{"formula": "SrRh6Si3As", "sg": "P-6m2", "case": "(10-11) surface", "xc": "r2SCAN", "adsorption energy of CO calculated with the r²SCAN functional [eV]": -2.65}
{"formula": "Mn2Pd3", "sg": "I4/mmm", "case": "(001) surface", "xc": "r2SCAN", "adsorption energy of CO calculated with the r²SCAN functional [eV]": -1.246}
{"formula": "Cu2TiGa", "sg": "Fm-3m", "case": "(110) surface, slab: large", "xc": "r2SCAN", "adsorption energy of CO calculated with the r²SCAN functional [eV]": -2.632}
{"formula": "C3Mo2Ti2", "sg": "C2/m, monoclinic", "case": "(31-1) slab", "xc": "r2SCAN", "adsorption energy of CO calculated with the r²SCAN functional [eV]": -2.09}
{"formula": "BC3Hf4", "sg": "Pm-3m, cubic", "case": "(100) slab, slab: large", "xc": "r2SCAN", "adsorption energy of CO calculated with the r²SCAN functional [eV]": -2.59}
{"formula": "NbNi6Zr", "sg": "P-6m2, hexagonal", "case": "(0001) slab", "xc": "r2SCAN", "adsorption energy of CO calculated with the r²SCAN functional [eV]": -1.887}
{"formula": "B2NbW", "sg": "Amm2, orthorhombic", "case": "(111) slab", "xc": "r2SCAN", "adsorption energy of CO calculated with the r²SCAN functional [eV]": -1.92}